Calculated properties

Compound  Symmetry  Theory  Result
CsCrP₂Se₃S₄  C2  r2SCAN+rVV10  avg. Bader charge (Cs) 0.84 e; avg. Bader charge (Cr) 1.37 e; avg. Bader charge (P) 1.13 e; avg. Bader charge (Se) -0.41 e; avg. Bader charge (S) -0.81 e
C10H6Cl2O2  P212121  r2SCAN+rVV10  avg. Bader charge (C) 0.13 e; avg. Bader charge (H) 0.25 e; avg. Bader charge (O) -1.19 e; avg. Bader charge (Cl) -0.24 e
Fe₂Rh₄ZnGa  P4/mmm  r2SCAN meta-GGA  avg. Bader charge (Fe) 0.74 e; avg. Bader charge (Rh) -0.62 e; avg. Bader charge (Zn) 0.41 e; avg. Bader charge (Ga) 0.57 e
CsK₂Cu₃P₂  R3̄m  r2SCAN+rVV10  avg. Bader charge (Cs) 0.71 e; avg. Bader charge (K) 0.76 e; avg. Bader charge (Cu) 0.00 e; avg. Bader charge (P) -1.11 e
Sc3RhIn2AlGe2  Amm2  r2SCAN meta-GGA  avg. Bader charge (Sc) 1.52 e; avg. Bader charge (Rh) -2.27 e; avg. Bader charge (In) -0.09 e; avg. Bader charge (Al) 1.55 e; avg. Bader charge (Ge) -1.83 e
Ca₂V₃O₈  P6₃  r2SCAN+U  avg. Bader charge (Ca) 1.60 e; avg. Bader charge (V) 2.19 e; avg. Bader charge (O) -1.22 e
Ti4GeSiC2  P-6m2  r2SCAN meta-GGA  avg. Bader charge (Ti) 1.54 e; avg. Bader charge (Ge) -1.02 e; avg. Bader charge (Si) -1.08 e; avg. Bader charge (C) -2.02 e
ScPtAs  F4̄3m  r2SCAN meta-GGA  avg. Bader charge (Sc) 1.66 e; avg. Bader charge (Pt) -1.23 e; avg. Bader charge (As) -0.43 e
C₂₈H₂₈N₂NiO₂S₄  P1̄  r2SCAN+rVV10  avg. Bader charge (N) -1.32 e; avg. Bader charge (H) 0.06 e; avg. Bader charge (Ni) 0.99 e; avg. Bader charge (C) 0.08 e; avg. Bader charge (O) -1.15 e; avg. Bader charge (S) -0.03 e
Sc₂Hf₂Co₃  R3̄m  r2SCAN meta-GGA  avg. Bader charge (Sc) 1.44 e; avg. Bader charge (Hf) 1.17 e; avg. Bader charge (Co) -1.74 e
Zr2TiGa2  Immm  r2SCAN meta-GGA  avg. Bader charge (Zr) 1.21 e; avg. Bader charge (Ti) 0.77 e; avg. Bader charge (Ga) -1.59 e
Hf₂ZrPd₉  P4/mmm  r2SCAN meta-GGA  avg. Bader charge (Hf) 1.85 e; avg. Bader charge (Zr) 1.81 e; avg. Bader charge (Pd) -0.61 e